First-principles data

| Formula | System | Method | Remark | Gibbs energy rise at 25 °C (between the two points that set ωB97M-V's barrier) [kJ/mol] |
|---|---|---|---|---|
| HF-induced splitting of Si(NH2)3-NHBH2 (SiBN model cluster) at its Si–N bond under aqueous conditions | 3 added explicit waters, c(etchant) = 1 mol/L, along the associative path | B3LYP-D4/C-PCM | this method missed its lab check; probably overstates the barrier, as another protonated group would leave first; ωB97M-V's Si-N barriers are far below those from measured etch rates | 92.4 |
| the aqueous cleavage of the Si-P bond of SiF3-PH2 (a cluster model of phosphorus-doped silicon) by OH⁻ | 3 further explicit waters, etchant at 1 mol/L, associative path | B3LYP-D4/C-PCM | this method missed its lab check | 69.2 |
| NH2O⁻-mediated Si–P bond cleavage in SiH2(OH)–PH2 in water, a cluster model of phosphorus-doped silicon | 3 added explicit waters, c(etchant) = 1 mol/L, along the associative path | B3LYP-D4/C-PCM | this method missed its lab check | 44.8 |
| H3PO4-assisted hydrolysis of the Si–O bond in SiF3-OTi(OH)3 (titanium silicate cluster model) in aqueous solution | 3 added explicit waters, c(etchant) = 1 mol/L, along the associative path | B3LYP-D4/C-PCM | this method missed its lab check; the metal has fewer neighbors than in many solids, so may react far more easily than its film; the metal may hold too few waters; forms with a further bridge, which can be much lower, were left out | 61.0 |